First-principles data

MnNi$_{3}$ [I4/mmm] by r²SCAN (remark: the magnetic order is undecided) → magnetization M 1.41 μB/atom [expt.: Ni0.75Mn0.25 (Pm-3m): saturation moment per atom 1.02 μB (atomically ordered)]
NaAgBeSiS$_{4}$ [I$\bar{4}$] by PBE0 → magnetization M 0.00 μB/atom
CsLu$_{2}$CuTeSe$_{3}$ [P3m1] by r2SCAN+rVV10 → magnetization M 0.00 μB/atom
NaCu$_{6}$Rh$_{9}$O$_{18}$ [C2/m] by r²SCAN (remark: the magnetic order is undecided) → magnetization M 0.00 μB/atom
NiOsIr [Imm2] by r²SCAN → magnetization M 0.00 μB/atom
OsRh$_{31}$Ge$_{16}$ [Pm] by r²SCAN → magnetization M 0.00 μB/atom
LiBeP [P4/nmm] by r2SCAN+rVV10 → magnetization M 0.00 μB/atom
olivine-type Mg2SiS4 [Pnma] by r2SCAN+rVV10 → magnetization M 0.00 μB/atom
Ti$_{8}$Ga$_{2}$Sb$_{3}$N$_{4}$ [R3] by GGA-PBEsol → magnetization M 0.00 μB/atom
V$_{7}$S$_{13}$ [P1] by r²SCAN → magnetization M 0.45 μB/atom
Lu$_{2}$MnSi$_{4}$ [Amm2] by r²SCAN → magnetization M 0.00 μB/atom
Ce$_{3}$Si$_{3}$N [Cmcm] by r²SCAN → magnetization M 0.47 μB/atom
KNb24C12O8 [P-3m1] by r²SCAN → magnetization M 0.00 μB/atom
Zr$_{8}$Zn$_{24}$H [P4/mmm] by r²SCAN → magnetization M 0.00 μB/atom
TbRu2P [Pnma, no. 62] by r²SCAN (remark: 4f moments left out) → magnetization M 0.00 μB/atom
Zn$_{2}$ScTi$_{2}$NbO$_{10}$ [Pbcm] by r²SCAN → magnetization M 0.00 μB/atom
KNbO2 [P63/mmc] by r2SCAN+rVV10 → magnetization M 0.00 μB/atom
Zr$_{7}$TiNi$_{8}$BAs$_{7}$ [Cm] by r²SCAN → magnetization M 0.00 μB/atom
Zr$_{2}$Be$_{17}$ [R$\bar{3}$m] by r2SCAN+rVV10 → magnetization M 0.00 μB/atom
zinc tin diphosphide [Pna2$_{1}$] by r2SCAN+rVV10 → magnetization M 0.00 μB/atom
MgZnSi2P4 [I-4] by r2SCAN+rVV10 → magnetization M 0.00 μB/atom
Bi$_{2}$PtO$_{4}$ [P4/ncc] by r²SCAN → magnetization M 0.00 μB/atom
Li5Ba6Cu5CdGe4Si2S24 [P1] by r²SCAN → magnetization M 0.00 μB/atom
HfPd$_{2}$Zn [I4/mmm] by r²SCAN → magnetization M 0.00 μB/atom
Rb$_{2}$Ag$_{17}$ [Fmmm] by r2SCAN+rVV10 → magnetization M 0.00 μB/atom
Lu2O(CO3)2 [P42/m] by r2SCAN+rVV10 → magnetization M 0.00 μB/atom
Co15CuB16 [Pm, no. 6] by r²SCAN → magnetization M 0.00 μB/atom
BaSr$_{3}$Ti$_{4}$O$_{12}$ [P4/mmm] by HSE06 → magnetization M 0.00 μB/atom
K$_{16}$Cd$_{8}$Te$_{15}$ [P1] by r2SCAN+rVV10 → magnetization M 0.00 μB/atom
Tm$_{3}$TaPt$_{12}$ [P4/mmm] by r²SCAN (remark: 4f moments left out) → magnetization M 0.00 μB/atom
VMo$_{2}$C$_{2}$ [Cmcm] by r²SCAN → magnetization M 0.00 μB/atom
LaGaSb2 [Cmcm] by r2SCAN+rVV10 → magnetization M 0.00 μB/atom